crystal	system	theory	remark	core-level C 1s binding-energy shift (relative to C bonded to 3 H and C in gaseous InEt3) [eV]	initial-state part of the C 1s shift (relative to C bonded to 3 H and C in gaseous InEt3) [eV]	final-state (screening) part of the C 1s shift (relative to C bonded to 3 H and C in gaseous InEt3) [eV]
low-cristobalite SiO2 (101) facet terminated by single silanols at 4.9/nm²	C atom (bonded to 3 H and C; 2.3 Å above the adsorbate-free surface's top heavy atom) of intact adsorbed InEt3, θ = 0.61 nm⁻²	r2SCAN ΔSCF on r2SCAN+rVV10 geometries	not checked against measurements	-0.28	0.37	-0.65